- Si(OEt)4 adsorbed on bare α-Al2O3(0001), molecular adsorption, coverage 0.73 nm⁻²: r²SCAN+rVV10 shortest bond from adsorbate O to surface Al 1.91 Å, largest change in C-O bond length on adsorption 0.076 Å, largest change in Si-O bond length on adsorption 0.054 Å, largest change in C-H bond length on adsorption 0.013 Å
- H2O adsorbed on AlN(0001), with three F for every four top Al atoms, coverage 1.00 per nm², intact: r²SCAN+rVV10 (remark: the slab has an unscreened polarization field; a bond of the surface opens) shortest bond from adsorbate O to surface Al 1.85 Å, shortest hydrogen bond (O-H···F, from the adsorbate's H to the acceptor) 1.74 Å, largest change in O-H bond length on adsorption 0.028 Å
- CH3OH on the Al/Ni-terminated (110) surface of NiAl: rev-vdW-DF2 shortest bond from adsorbate O to surface Al 2.03 Å, longest C-H bond length within the adsorbate 1.10 Å, C-O bond length within the adsorbate 1.46 Å, O-H bond length within the adsorbate 0.98 Å
- Hacac adsorbed on Al-terminated θ-CuAl2(001), Hacac: acetylacetone (enol): rev-vdW-DF2 shortest bond from adsorbate O to surface Al 1.84 Å, shortest bond from adsorbate C to surface Al 2.12 Å, longest C-C bond length within the adsorbate 1.52 Å, longest C-O bond length within the adsorbate 1.52 Å
- PO adsorbed on Al-terminated γ-TiAl(110): rev-vdW-DF2 shortest bond from adsorbate O to surface Al 1.86 Å, shortest bond from adsorbate O to surface Ti 2.07 Å, shortest bond from adsorbate P to surface Al 2.36 Å, shortest bond from adsorbate P to surface Ti 2.51 Å, O-P bond length within the adsorbate 1.80 Å